First-principles data

## a-InGaZnO (In:Ga:Zn = 3:1:1) with one O atom replaced by N, O site with initial bond lengths O–Zn 1.96, 2.06, 2.14 Å and O–In 2.08 Å, Fermi level at the CBM, chemical potentials from ½N$_{2}$ and ½O$_{2}$
HSE06 (relaxed in HSE06) results
remark: a learned potential made the glass; not checked against measurements, and a related check on crystals missed; one site in one model
formation energy (charge +1): 4.81 eV
formation energy (charge 0): 4.30 eV
formation energy (charge -1): 4.16 eV